compound & case & functional & remark & result \\
\hline
amorphous In-Ga-Zn-O (In:Ga:Zn = 5:1:3) & O atom (bonded to 1 In, 1 Ga and 2 Zn; 3.41 Å from the defect) at an O vacancy (charge 0; the missing O was bonded to 3 In and 1 Ga; nearest metals In at 2.0 Å, In at 2.1 Å, In at 2.3 Å, Ga at 2.6 Å and In at 3.5 Å) & LAK on r2SCAN geometries & such values missed their lab check; a learned potential made the glass; it may ionize in a larger cell & quadrupole coupling C_Q of ¹⁷O 3.22 MHz \\
underdense amorphous InGaZnO₄ of density 4.75 g/cm³ & O atom (bonded to 1 In and 2 Ga at 1.85 to 2.23 Å), quenched structure 7, no defects & r2SCAN with semicore states & such values missed their lab check; a learned potential made the glass & quadrupole coupling C_Q of ¹⁷O 4.99 MHz \\
a-InGaO (In:Ga = 1:1) & O atom (bonded to 4 In at 2.15 to 2.24 Å), quenched structure 4, no defects & r2SCAN & such values missed their lab check; a learned potential made the glass & quadrupole coupling C_Q of ¹⁷O 2.72 MHz; field-gradient asymmetry η 0.21 \\
amorphous In-Ga-Zn-O (In:Ga:Zn = 3:1:2) & O atom (bonded to 3 In and 1 Ga; 2.89 Å from the defect) at an O vacancy holding one H (charge -1; as H on metal; the missing O was bonded to 2 In, 1 Ga and 1 Zn; nearest metals Ga at 1.9 Å, Zn at 1.9 Å, In at 2.1 Å, In at 2.3 Å and In at 3.7 Å) & r2SCAN & such values missed their lab check; a learned potential made the glass; metals trap two of the electrons, and in HSE06 such forms are almost never as stable as charge +1 & quadrupole coupling C_Q of ¹⁷O 3.78 MHz; field-gradient asymmetry η 0.25 \\
glassy Ga₂O₃ & O atom (bonded to 3 Ga; 2.50 Å from the defect) at an O vacancy holding two H (charge 0; as two H on metals; the missing O was bonded to 3 Ga; nearest metals Ga at 1.7 Å, Ga at 1.9 Å, Ga at 2.1 Å, Ga at 2.9 Å and Ga at 3.2 Å) & r2SCAN & such values missed their lab check; a learned potential made the glass & quadrupole coupling C_Q of ¹⁷O 5.57 MHz; field-gradient asymmetry η 0.34 \\
glassy In₂O₃ & O atom (bonded to 3 In; to 4 In without the defect; 2.91 Å from the defect) at an O vacancy holding one H (charge +1; as H on metal; the missing O was bonded to 4 In; nearest metals In at 2.2 Å, In at 2.2 Å, In at 2.4 Å, In at 2.6 Å and In at 3.6 Å) & HSE06 on r2SCAN geometries & such values missed their lab check; a learned potential made the glass; includes a lasting rearrangement of the glass & quadrupole coupling C_Q of ¹⁷O 4.60 MHz \\
a-GaZnO (Ga:Zn = 5:1) & O atom (bonded to 2 Ga and 1 Zn; 3.87 Å from the defect) at interstitial H (charge -1; as a hydroxyl; nearest metals Ga at 2.3 Å, Zn at 2.8 Å, Ga at 3.0 Å, Ga at 3.1 Å and Ga at 3.1 Å) & r2SCAN & such values missed their lab check; a learned potential made the glass; metals trap two of the electrons, and in HSE06 such forms are almost never as stable as charge +1 & quadrupole coupling C_Q of ¹⁷O 5.81 MHz; field-gradient asymmetry η 0.73 \\
amorphous In-Ga-Zn-O (In:Ga:Zn = 1:4:1) & O atom (bonded to 4 Ga; 3.57 Å from the defect) at interstitial H (charge -1; as a hydroxyl; nearest metals Ga at 2.4 Å, Ga at 2.4 Å, Ga at 2.4 Å, Ga at 2.5 Å and Ga at 2.8 Å) & r2SCAN & such values missed their lab check; a learned potential made the glass; it may ionize in a larger cell; metals trap two of the electrons, and in HSE06 such forms are almost never as stable as charge +1 & quadrupole coupling C_Q of ¹⁷O 3.63 MHz; field-gradient asymmetry η 0.46 \\
amorphous In-Ga-Zn-O (In:Ga:Zn = 5:1:6) & O atom (bonded to 2 In and 2 Zn; 2.68 Å from the defect) at an O vacancy holding two H (charge +2; as one H on metal and a hydroxyl; the missing O was bonded to 3 In; nearest metals In at 2.0 Å, In at 2.3 Å, In at 2.6 Å, In at 2.9 Å and In at 3.3 Å) & HSE06 on r2SCAN geometries & such values missed their lab check; a learned potential made the glass & quadrupole coupling C_Q of ¹⁷O -1.20 MHz \\
amorphous Ga-Zn oxide (Ga:Zn = 2:1) & O atom (bonded to 1 Ga and 3 Zn; 3.64 Å from the defect) at an O vacancy (charge +2; the missing O was bonded to 2 Ga and 2 Zn; nearest metals Ga at 1.8 Å, Zn at 2.3 Å, Zn at 2.6 Å, Ga at 2.6 Å and Zn at 3.0 Å) & LAK on r2SCAN geometries & such values missed their lab check; a learned potential made the glass; includes a lasting rearrangement of the glass & quadrupole coupling C_Q of ¹⁷O 3.96 MHz \\
amorphous In-Ga oxide (In:Ga = 1:5) & O atom (bonded to 2 In and 1 Ga; 3.36 Å from the defect) at interstitial H (charge -1; as a hydroxyl; nearest metals Ga at 2.5 Å, In at 2.5 Å, Ga at 2.5 Å, Ga at 2.8 Å and In at 2.9 Å) & LAK on r2SCAN geometries & such values missed their lab check; a learned potential made the glass; metals trap two of the electrons, and in HSE06 such forms are almost never as stable as charge +1 & quadrupole coupling C_Q of ¹⁷O 4.53 MHz \\
amorphous In-Ga-Zn-O (In:Ga:Zn = 2:2:1) & O atom (bonded to 2 In and 1 Ga; 2.91 Å from the defect) at interstitial H (charge -1; as a hydroxyl; nearest metals In at 2.6 Å, In at 2.6 Å, In at 2.8 Å, Zn at 3.1 Å and In at 3.2 Å) & HSE06 on r2SCAN geometries & such values missed their lab check; a learned potential made the glass; metals trap two of the electrons, and in HSE06 such forms are almost never as stable as charge +1; includes a lasting rearrangement of the glass & quadrupole coupling C_Q of ¹⁷O 4.48 MHz \\